We ran PET-OMat-S (machine-learned potential) on MgCdS2 (P3m1) (remark: without LO-TO splitting) and found that its top zone-centre optical mode is 316 1/cm.